- antiparallel bilayer of MoSe2 on WSe2 midway between AbA BaB and AbA CbC stacking, sites listed from the bottom up, capitals for anions, layers strained to match, external perpendicular electric field D/ε_0, positive pointing up, clamped ions: rev-vdW-DF2 (remark: not checked against measurements) energy relative to AbA BaB stacking at -2 V/nm 26.04 meV per unit cell, energy relative to AbA BaB stacking at -1 V/nm 26.04 meV per unit cell, energy relative to AbA BaB stacking at -0.4 V/nm 26.03 meV per unit cell, energy relative to AbA BaB stacking at 0 V/nm 26.02 meV per unit cell, energy relative to AbA BaB stacking at 0.4 V/nm 26.01 meV per unit cell, energy relative to AbA BaB stacking at 1 V/nm 25.99 meV per unit cell
- H-type MoS2/WS2 heterobilayer with AbA/CbC stacking (bottom/top), sites listed from the bottom up, capitals for anions, layers strained to match, external perpendicular electric field D/ε_0, positive pointing up, clamped ions: r²SCAN+rVV10 (remark: not checked against measurements) energy relative to AbA BaB stacking at -2 V/nm 16.25 meV per unit cell, energy relative to AbA BaB stacking at -1 V/nm 16.26 meV per unit cell, energy relative to AbA BaB stacking at -0.4 V/nm 16.26 meV per unit cell, energy relative to AbA BaB stacking at 0 V/nm 16.26 meV per unit cell, energy relative to AbA BaB stacking at 0.4 V/nm 16.27 meV per unit cell, energy relative to AbA BaB stacking at 1 V/nm 16.27 meV per unit cell